DFT results

Within rev-vdW-DF2, acetic acid on clean Mo(110) (coverage 0.89 per nm², intact) is found to have a d_min(C_ads-Mo_surf) of 2.22 Å.

Within optB88-vdW//r2SCAN+rVV10, tetrakis(dimethylamido)hafnium adsorbed on amorphous InGaZnO4 with 6.9 OH per nm² (1.16 nm² cell) (remark: not checked against measurements; a lower, reacted state exists; one patch of a glass that a learned potential made; the slab has a lower form) is found to have an adsorption energy for molecular (undissociated) adsorption, negative if favorable of -2.82 eV.

an O vacancy with added 2 H near the interface of amorphous HfO2 on monolayer WSe2 (2.0 Å into the amorphous HfO2 from interface 1) was studied in r2SCAN+rVV10 (remark: one site in one model; the defect moves or rebonds away from this site; includes a wider rearrangement of the stack; a lower structure may be missing; not checked against measurements), where its −ΔE for the capture of 2 free H atoms, with q = +2 before and after capture equals 5.24 eV, its binding energy (positive if bound) relative to 2 free H atoms (Fermi level at mid-gap of monolayer WSe2) equals 5.24 eV and its binding energy (positive if bound) relative to 2 free H atoms (Fermi level at the CBM of monolayer WSe2) equals 6.33 eV.

(La, Al) co-substituted perovskite SrTiO₃ (1 La on Sr sites and 1 Al on Ti sites per 4 formula units) (lowest arrangement found, stress-free, space group P2) was studied in r2SCAN+rVV10 (remark: not checked against measurements), where its average length of the bonds to strontium equals 2.712 Å, its shortest bond distance involving strontium equals 2.595 Å, its Sr effective coordination number equals 11.3, its Δr_max(Sr) from the ideal site equals 0.08 Å, its average length of the bonds to lanthanum equals 2.667 Å and its shortest bond distance involving lanthanum equals 2.556 Å.